DFT results

Q: What does r2SCAN+rVV10 give for monoclinic TaSe3(001) on trigonal CaZn2As2(0001), fit 2 (remark: this method failed a lab check: work of separation)?
A: The ideal work of separation (W_sep) is 0.511 J/m².

Q: What does r2SCAN+rVV10 with HSE06 band edges give for a Pb(111)/MgCO3(10−14) (calcite structure) stack?
A: The n-type SBH is 2.49 eV.

Q: What does HSE06+SOC give for the MgSeTe (Te content 81.25%)/MgTe interface, pseudomorphic on Hg0.625Zn0.375Te(001)?
A: The CBM of MgTe relative to MgSe0.1875Te0.8125 is 0.235 eV, the VBM of MgSe0.1875Te0.8125 relative to MgTe is -0.0869 eV, the calculated band gap E_g of MgSe0.1875Te0.8125 is 2.87 eV and the calculated band gap E_g of MgTe is 3.02 eV.

Task: estimate the r2SCAN meta-GGA result for orthorhombic LaInO3 (space group Pnma).
Answer: magnetic moment 0.00 μB/atom

Task: estimate the r2SCAN+rVV10 result for tetragonal TaMoN(001) on hexagonal Ru(10-10).
Answer: ideal work of separation (W_sep) 2.93 J/m², shortest distance across the interface 2.18 Å and contact potential difference Φ(TaMoN) − Φ(Ru) -2.05 eV

Q: What does r2SCAN+rVV10 with HSE06 band edges give for the trirutile Bi2MgO6(110)/cubic GaP(110) interface?
A: The VBM of Bi2MgO6 relative to GaP is -1.59 eV and the CBM of Bi2MgO6 relative to GaP is -2.73 eV.

Task: estimate the r2SCAN+rVV10 result for bcc Nb(110) on hexagonal TaSi2(10-10).
Answer: ideal work of separation (W_sep) 4.68 J/m², shortest distance across the interface 2.50 Å and contact potential difference Φ(Nb) − Φ(TaSi2) 0.171 eV

Q: What does r2SCAN+rVV10 give for monoclinic SrBi2O4(100) on hexagonal MoTe2(0001)?
A: The ideal work of separation (W_sep) is 0.316 J/m², the shortest distance across the interface is 3.74 Å and the interface dipole is -0.320 eV.

Task: estimate the r2SCAN+rVV10 result for an Ir(001)/CaF2(111) (fluorite structure) stack.
Answer: interfacial distance 2.34 Å

Task: estimate the r2SCAN+rVV10 with HSE06 band edges result for hexagonal Ti2GaC(0001) on hexagonal CdS(10-10) (remark: this method failed a lab check: a barrier's change between two metals on one substrate).
Answer: n-type SBH 0.466 eV and p-type SBH 1.73 eV

Task: estimate the r2SCAN+rVV10 with HSE06 band edges result for the pyrochlore Ca2Ta2O7(110)/tetragonal ZrO2(100) interface, fit 2.
Answer: VBM of Ca2Ta2O7 relative to ZrO2 1.27 eV and CBM of Ca2Ta2O7 relative to ZrO2 -0.712 eV

Task: estimate the r2SCAN+rVV10 result for monoclinic CuAl(001) on chalcopyrite CuAlTe2(001) (remark: this method failed a lab check: work of separation).
Answer: ideal work of separation (W_sep) 1.50 J/m²